transition-state theory on HSE06-D3(BJ)//r²SCAN+rVV10 predicts that the reaction Hf(NMe2)4 → HfC8H24N4(H)* (in which the surface's O-H bond parts, with what it took from the surface in brackets; Hf(NMe2)4 = tetrakis(dimethylamido)hafnium) at a full inhibitor layer of hexamethyldisilazane (bound by SiMe3(NHSiMe3) + H* → SiC3H9* + SiC3H11N; 2.5 per nm²), less one molecule per cell, on amorphous HfO2 surface with an OH density of 6.7 nm⁻² (1.19 nm² cell, gas at 10 Pa) (remark: not checked against measurements; one patch of a glass that a learned potential made; with estimated vibrations) has a decadic logarithm of the rate coefficient in s⁻¹ for reaction out of the adsorbed state at 250 °C of 7.7.

transition-state theory on optB88-vdW//r²SCAN+rVV10 gives the reaction [C11H19O2]* + MoCl5 → Cl* + [C11H19O2]MoCl4* at a full inhibitor layer of 2,2,6,6-tetramethyl-3,5-heptanedione (enol) (bound by Hthd + OH* → C11H19O2* + H2O; 1.4 per nm²), less one molecule per cell, on amorphous SiO2 surface with an OH density of 4.1 nm⁻² (1.45 nm² cell, gas at 10 Pa) (remark: not checked against measurements; from a constrained structure, not a true saddle; one patch of a glass that a learned potential made; the slab has a lower form; with estimated vibrations) a decadic logarithm of the rate coefficient in s⁻¹ for reaction out of the adsorbed state at 400 °C of -17.6.

transition-state theory on ωB97M-V//r²SCAN+rVV10 predicts that the reaction Si-H* + HfCp2Me2 → Si-Me* + HfH(C5H5)2Me (HfCp2Me2 = bis(cyclopentadienyl)dimethylhafnium) on silicon (100) surface, 2×1 dimer reconstruction, with one hydrogen atom on each dimer atom (1.18 nm² cell, gas at 10 Pa) (remark: r2SCAN+rVV10 missed its lab check on sticking probabilities; with estimated vibrations) has a decadic logarithm of the rate coefficient in s⁻¹ for reaction out of the adsorbed state at 250 °C of -1.1.

transition-state theory on HSE06-D3(BJ)//r²SCAN+rVV10 predicts that the reaction [C6H5S]* + Mo(CO)6 → [C6H5S]Mo(CO)5* + CO at a full inhibitor layer of benzenethiol (bound by PhSH + NH2* → C6H5S* + NH3; 3.4 per nm²), less one molecule per cell, on amorphous Si3N4 with 4.3 NH2 and 4.3 NH per nm² (1.16 nm² cell, gas at 10 Pa) (remark: not checked against measurements; from a constrained structure, not a true saddle; its edge-sharing tetrahedra may be unusually reactive; one patch of a glass that a learned potential made; the slab has a lower form; with estimated vibrations) has a decadic logarithm of the rate coefficient in s⁻¹ for reaction out of the adsorbed state at 250 °C of -10.6.